{"compound": "gaseous ScCl3(NHMe2)", "system": "name: trichloro(dimethylamine)scandium", "method": "ωB97M-V//ωB97X-D3(BJ)", "Sc 3d share of the extra electron's orbital in the relaxed anion [%]": 62, "Sc 4s share of the extra electron's orbital in the relaxed anion [%]": 16, "share of the extra electron's orbital in the relaxed anion that lies outside the free atoms' occupied shells [%]": 20, "root-mean-square radius of the extra electron's orbital in the relaxed anion [Å]": 1.6}